DFT results

crystal & space group & theory & atomic volume [Å3/atom] \\
\hline
Ba$_{2}$AgAuBi$_{2}$ & No. 187 & SevenNet-0 (machine-learned potential) & 34.2 \\